Simulation summary

## Ta2Se3(110) surface in P2_1/m, 5.9 Å thick
HSE06 results
remark: doubtful: this k-mesh is coarse for a metal
ionization potential: 4.55 eV